DFT results

LaBC in I4mm, no. 107, V_{C}[0], 24-atom host supercell, chemical potentials taken from the elemental phases | optB88-vdW (remark: doubtful: it includes the strain energy of another functional's geometry) | ΔEf 1.04 eV